When Tl4As3Bi in P-43m is calculated with r2SCAN, the wavenumber of the lowest-lying optical phonon at the Brillouin zone centre (negative if imaginary) is 18.19 1/cm.
When CuMo₅ in Cmmm, orthorhombic is calculated with EAM (force field), the wavenumber of the lowest-lying optical phonon at the Brillouin zone centre (negative if imaginary) is 149.9 1/cm.
When NaAlSe₂ in I4̄2d, tetragonal is calculated with PET-OMAD-S (machine-learned potential), the wavenumber of the lowest-lying optical phonon at the Brillouin zone centre (negative if imaginary) is 54.02 1/cm.
When PtPdNi2Si2 in P4mm is calculated with HSE06, the wavenumber of the lowest-lying optical phonon at the Brillouin zone centre (negative if imaginary) is 110.5 1/cm.
When CrGe in P2₁3, cubic (under biaxial strain of +1.5% in the (001) plane, other dimensions fixed) is calculated with r2SCAN, the wavenumber of the lowest-lying optical phonon at the Brillouin zone centre (negative if imaginary) is 113.8 1/cm.
We ran LDA on CuAl2-type In₂Cu in I4/mcm, tetragonal and found that its wavenumber of the lowest-lying optical phonon at the Brillouin zone centre (negative if imaginary) is 73.64 1/cm.
When YNb₂Ge₂ in I4/mmm, tetragonal is calculated with LDA, the wavenumber of the lowest-lying optical phonon at the Brillouin zone centre (negative if imaginary) is 138.1 1/cm.
When MgPbTi₂O₆ in Pmm2, orthorhombic is calculated with PBEsol, the wavenumber of the lowest-lying optical phonon at the Brillouin zone centre (negative if imaginary) is 73.15 1/cm, the mean electronic dielectric constant ε∞ is 5.352 and the polarization-averaged long-wavelength refractive index is 2.313.
When h-BN (uniaxially strained by +1.5% along [11̄00], zero transverse strain) is calculated with r2SCAN+rVV10, the wavenumber of the lowest-lying optical phonon at the Brillouin zone centre (negative if imaginary) is 53.31 1/cm.
We ran HSE06 on Cs2MoOF5 in I4mm and found that its wavenumber of the lowest-lying optical phonon at the Brillouin zone centre (negative if imaginary) is 23.30 1/cm.
When Sr₂IrPtIn₄ in Amm2, orthorhombic (at the lattice parameters of Sr₂CoIrIn₄) is calculated with r2SCAN, the wavenumber of the lowest-lying optical phonon at the Brillouin zone centre (negative if imaginary) is 71.06 1/cm.
We ran optPBE-vdW on AlIn₃NP₃ in Cm, monoclinic and found that its wavenumber of the lowest-lying optical phonon at the Brillouin zone centre (negative if imaginary) is 53.33 1/cm.